Calculated properties

B3LYP-D4/C-PCM gives the first intermediate in the aqueous cleavage of the B-O bond of B(OH)2-OSi(OH)3 (a cluster model of borosilicate glass) by HF (no further explicit waters, etchant at 1 mol/L, associative path; at this point: adduct) a B-O distance (bond to the leaving group) of 1.484 Å, a B-F distance (new bond) of 1.555 Å and an angle between the new bond and the bond to the leaving group of 104 degrees.